| Compound | System | Functional | Remark | Mo–C distance for the 3 nearest C atoms among the neighbors of Mo and of its initial site [Å] | Mo–C stretching force constant for the 3 nearest C atoms among the neighbors of Mo and of its initial site [eV/Å²] | Mo–C distance (4th nearest C among the neighbors of Mo and of its original site) [Å] | Radial force constant for the 4th shortest Mo–C contact (counting C atoms neighbouring Mo or its unrelaxed site) [eV/Å²] |
|---|---|---|---|---|---|---|---|
| cubic diamond (carbon) | Mo_C defect, net charge +2, off-centre Mo in the optimised geometry | PBEsol | from a small supercell, whose images affect the defect strongly | 1.81 | 35.1 | 2.11 | 9.9 |